{"compound": "regular near-interface Si–Si bond in SiO2/Si0.75Ge0.25(001) (Si0.75Ge0.25 pseudomorphic to Si)", "system": "1.6 Å into the Si0.75Ge0.25 from interface 1, total charge 0, reaction: Si-Si + HF → Si-F + H-Si", "method": "hybrid DFT (HSE06)", "remark": "one path at one site in one model; the products have a lower arrangement; not checked against measurements", "FS energy referenced to the separated reactants, neutral site and gas-phase HF [eV]": 0.30}
{"compound": "near-interfacial oxygen vacancy in the GeO2/Ge(001) system", "system": "0.6 Å into the amorphous GeO2 from interface 1, total charge 0, reaction: Ge-Ge + HF → Ge-F + H-Ge", "method": "DFT (r2SCAN)", "remark": "one path at one site in one model; the bonds that change differ from those named; may include a change elsewhere in the stack; the products have a lower arrangement; not checked against measurements", "FS energy referenced to the separated reactants, neutral site and gas-phase HF [eV]": -1.14}
{"compound": "a regular Hf-O bond near the interface of amorphous HfO2 on amorphous SiO2", "system": "2.1 Å into the amorphous HfO2 from interface 1, total charge 0, reaction: Hf-O + HF → Hf-F + H-O", "method": "hybrid DFT (HSE06)", "remark": "one path at one site in one model; the end is hardly a minimum; not checked against measurements", "FS energy referenced to the separated reactants, neutral site and gas-phase HF [eV]": 1.30}
{"compound": "regular Ga-O bonding site near the all-amorphous interface of Al2O3 on In3GaZn2O8", "system": "0.4 Å into the amorphous Al2O3 from interface 1, total charge 0, reaction: Ga-O + HF → Ga-F + H-O", "method": "DFT (r2SCAN)", "remark": "one path at one site in one model; the end is hardly a minimum; not checked against measurements", "FS energy referenced to the separated reactants, neutral site and gas-phase HF [eV]": 0.18}
{"compound": "near-interfacial oxygen vacancy in the SiO2/Si(001) system", "system": "0.0 Å into the Si from interface 1, total charge 0, reaction: Si-Si + HF → Si-F + H-Si", "method": "HISS", "remark": "one path at one site in one model; an end point may not be fully relaxed; the path dips below its end; not checked against measurements", "FS energy referenced to the separated reactants, neutral site and gas-phase HF [eV]": -0.12}